First-principles data

Compound; Case; Theory; Remark; Initial-state Zn 1s binding energy relative to the average for zinc in the defect-free film [eV]; Change in the atom's initial-state Zn 1s binding energy on introducing the defect [eV]
amorphous indium zinc oxide with an atomic In:Zn ratio of 1:3; "Zn atom (bonded to 4 O; 4.00 Å from the defect) at an O vacancy (charge +2; the missing O was bonded to 2 In and 1 Zn; nearest metals In at 2.4 Å, In at 2.4 Å, Zn at 2.7 Å, Zn at 3.0 Å and Zn at 3.4 Å)"; r²SCAN; "not checked against measurements; a learned potential made the glass; without the cell's charged background, about 0.2 eV higher per unit of positive charge; with the core hole its sign may differ"; -0.53; -0.21
a-In–Ga–Zn–O with cation ratio In:Ga:Zn = 3:2:1; "Zn atom (bonded to 4 O; to 5 O without the defect; 2.17 Å from the defect) at an O vacancy (charge +2; the missing O was bonded to 2 In, 1 Ga and 1 Zn; nearest metals Ga at 2.0 Å, In at 2.1 Å, Zn at 2.2 Å, In at 2.2 Å and In at 3.4 Å)"; r²SCAN; "not checked against measurements; a learned potential made the glass; without the cell's charged background, about 0.2 eV higher per unit of positive charge; with the core hole its sign may differ"; 0.19; 0.37
a-In–Ga–Zn–O with cation ratio In:Ga:Zn = 1:1:2; "Zn atom (bonded to 4 O; 3.30 Å from the defect) at an O vacancy (charge 0; the missing O was bonded to 1 Ga and 2 Zn; nearest metals Zn at 1.6 Å, Ga at 1.6 Å, Zn at 2.1 Å, Zn at 3.3 Å and Ga at 3.3 Å)"; r²SCAN; "not checked against measurements; a learned potential made the glass; includes a lasting rearrangement of the glass; with the core hole its sign may differ"; -0.37; -0.33
a-In–Ga–Zn–O with cation ratio In:Ga:Zn = 1:2:1; "Zn atom (with a share of the trapped electrons; neighbours O at 1.97, 2.03 and 2.28 Å; nearest metal Ga at 2.36 Å; 2.78 Å from the defect) at interstitial H (charge -1; as a hydroxyl; nearest metals Zn at 2.2 Å, Ga at 2.2 Å, In at 2.7 Å, Zn at 2.8 Å and Ga at 3.1 Å)"; r²SCAN; "not checked against measurements; a learned potential made the glass; metals trap two of the electrons, and in HSE06 such forms are almost never as stable as charge +1; without the cell's charged background, about 0.2 eV higher per unit of positive charge; with the core hole its sign may differ"; 0.49; 0.38